According to PBEsol, CoAu5In4 [Cm] has a DOS within ~0.2 eV of E_F of 0.456 states/eV per atom. According to r2SCAN, the (110) surface of Ti2Ga3 [P4/m] (13.2 Å film) has a DOS within ~0.2 eV of E_F of 0.672 states/eV per atom. At the PBEsol level, PdTa8 [#139] shows a DOS within ~0.2 eV of E_F of 0.749 states/eV per atom, a Hill-averaged shear modulus G_H of 76.56 GPa, an aggregate Young's modulus Y (VRH) of 205.0 GPa, a C11 of 301.3 GPa, a C12 of 173.8 GPa and a C13 of 167.0 GPa. At the HISS level, the (110) surface plane of GaZn2Ag [#123] (9.6 Å film) (remark: doubtful) shows a DOS within ~0.2 eV of E_F of 0.182 states/eV per atom. At the mBEEF level, AgRuTi4 [#123] shows a DOS within ~0.2 eV of E_F of 0.530 states/eV per atom. According to LDA, the (10-10) surface plane of Sn3CuAuCo [#164] (10.6 Å film) has a DOS within ~0.2 eV of E_F of 0.625 states/eV per atom. At the r2SCAN+rVV10 level, the (11-20) surface plane of Cu2Ni3Co [#156] (6.2 Å film) shows a DOS within ~0.2 eV of E_F of 0.807 states/eV per atom, a spin polarization near the Fermi level of -60.95 % and a maximum site-projected spin moment of 2.123 μB. According to HSE12s, Cu2Mg5Ca [#71] has a DOS within ~0.2 eV of E_F of 0.407 states/eV per atom. At the r2SCAN level, CuAgSb [#129] shows a DOS within ~0.2 eV of E_F of 0.323 states/eV per atom. At the HSE06 level, the (100) surface plane of PdGeBi [#12] (13.1 Å film) shows a DOS within ~0.2 eV of E_F of 0.320 states/eV per atom. According to PBEsol, the (010) surface of Sr2Cu [C2/m] (8.6 Å film) has a DOS within ~0.2 eV of E_F of 0.916 states/eV per atom. According to PBEsol, the (101) surface of CaNi4Si2 [I4/mcm] (10.1 Å film) (remark: doubtful: the cells may differ in a second way, such as a distortion that only some of them made, so their differences needn't come from the stated change) has a DOS within ~0.2 eV of E_F of 0.573 states/eV per atom.